The etch step (*N)(*O)2Si(OH) + H2O(g) + H2O(g) → (*N)(*O)Si(OH)2 + *OH + H2O(g) (H2O breaking the Si-O back bond, with a second H2O as the proton's relay) on a-Si2N2O slab carrying 1.7 NH2, 3.4 OH and 3.4 NH per nm² of surface (at the Si that starts bonded to O at 1.62, O at 1.63, O at 1.63 and N at 1.71 Å, whose 1.63 Å bond breaks, 1.18 nm² cell) was studied in r2SCAN+rVV10 (remark: its edge-sharing tetrahedra may be unusually reactive; one patch of a glass that a learned potential made; one site of one small amorphous model; the surface is metastable, as it has a lower form), where its length of the new silicon–oxygen bond in the reaction product equals 1.65 Å and its length of the new oxygen–hydrogen bond in the reaction product equals 0.97 Å.

The reaction La-O-H* + SiCl4 → La-O-SiCl3* + HCl (next cycle's ligand exchange; following O-H* + LaCp3 → O-La(C5H5)2* + CpH and then O-La(C5H5)2* + H2O → O-La(C5H5)(OH)* + CpH and then O-La(C5H5)(OH)* + H2O → O-La(OH)2* + CpH; the grafted La is bonded to two O and two OH of the surface) on α-cristobalite SiO2(101) with 4.9 single silanols per nm² (1.63 nm² cell) was studied in r2SCAN+rVV10 (remark: the starting surface has a lower form), where its length of the new silicon–oxygen bond in the reaction product equals 1.57 Å.